barium sulphite [Pm] by r2SCAN -> largest linear electro-optic coefficient 1.99 pm/V, largest EO figure of merit n³r 9.83 pm/V, largest n³r divided by the dielectric constant along the field 1.23 pm/V